Computed values

[DFT (PBEsol)] Hg3Zn3S5Se (space group P3m1), -1% biaxial strain in the (0001) plane: a-axis lattice constant = 3.927 angstrom, unit cell dimension c = 20.12 angstrom, mass density = 6.409 g/cm³, mean distance to the closest neighbouring atom = 2.395 angstrom, minimum first-shell distance around Se = 2.434 angstrom, first-shell Se bond distance (max.) = 2.609 angstrom
[PET-OMat-S+D3(BJ) (machine-learned potential)] CdZnSeTe (space group Pmm2) (remark: without LO-TO splitting): highest optical phonon frequency at Γ = 186 1/cm
[DFT (PBEsol)] C7 Ta3 Ti2 V2 (space group R-3m), +1.5% (11-20) biaxial strain: DOS near E_F (about ±0.4 eV) = 0.365 states/eV per atom, E(ε) − E(0) = 9.035 meV atom⁻¹, average in-plane normal stress (+ tensile, − compressive) = 9.469 GPa
[MACE-MPA-0 (machine-learned potential)] Al2 Ir1 Nb1 (space group I-4m2): single-crystal elastic constant C44 = 55.36 GPa, ν_H = 0.363, longitudinal acoustic velocity (polycrystalline average) = 5.280 km s⁻¹, S-wave velocity of the polycrystalline material = 2.445 km s⁻¹, Debye temperature from elastic constants = 329.1 K
[DFT (PBEsol)] Co1 Ni3 Si4 (space group Pm), +1% (100) biaxial strain: first-shell Ni bond distance (max.) = 2.724 angstrom, relative change in the (100) interplanar spacing = -1.047 %
[PET-OMat-S (machine-learned potential)] sodium ferrate (Na2FeO4) (space group Cmcm), -1.6% (001) biaxial strain: V/N = 13.9 Å³/atom
[mBJ] zinc chloride (ZnCl2) (space group R-3m): theoretical lowest direct bandgap = 6.329 eV
[DFT (PBEsol)] Ga1 In3 O6 (space group R3): effective mass of electrons = 0.17 m0